Calculated properties

Co4Ni3 (space group Immm), (100) surface, 6.1 Å film / r2SCAN meta-GGA / average nearest-neighbor distance ⟨d$_{NN}$⟩ 2.352 Å / slab thickness d between the centres of the outermost atoms 4.675 Å / minimum interatomic distance 2.295 Å
Ca$_2$CuO$_3$ (calcium copper oxide) (space group Immm), (100) surface plane, 4.8 Å slab / r2SCAN meta-GGA / average nearest-neighbor distance ⟨d$_{NN}$⟩ 1.986 Å / slab thickness d between the centres of the outermost atoms 3.475 Å / minimum interatomic distance 1.892 Å